{"compound": "GeP3", "space_group": "R-3m, rhombohedral", "method": "r2SCAN+D4", "G-modulus [GPa]": 41, "Young's modulus (Y) [GPa]": 100}
{"compound": "MgCsBr3", "space_group": "Pm-3m, cubic", "method": "r²SCAN", "magnetic moment [μ_B/atom]": 0.00}
{"compound": "Pd3Ni2", "space_group": "P4/m, tetragonal", "method": "r²SCAN", "magnetic moment [μ_B/atom]": 0.56}
{"compound": "NbTiGdCaO7", "space_group": "Imma, orthorhombic", "method": "r²SCAN", "E_form [eV/atom]": -3.40}
{"compound": "AlCo4Mn2Nb", "space_group": "P4/mmm, tetragonal", "method": "r²SCAN", "magnetic moment [μ_B/atom]": 1.26}
{"compound": "Al7O23P5", "space_group": "C2, monoclinic", "method": "r²SCAN", "static relative permittivity": 4.7}
{"compound": "Y2WO6", "space_group": "P2/c", "method": "r2SCAN, Reuss's bound at 300 K", "r2SCAN Reuss-averaged bulk modulus at 300 K [GPa]": 157.0}
{"compound": "MgTbB5O10", "space_group": "P21/c, monoclinic", "method": "r²SCAN", "remark": "4f moments left out", "magnetic moment [μ_B/atom]": 0.00}